Computed values

crystal  space group  theory  DOS near E_F (about ±0.2 eV) [states/eV per atom]
Pd6Ge2Si  P-6  GGA-PBEsol  0.222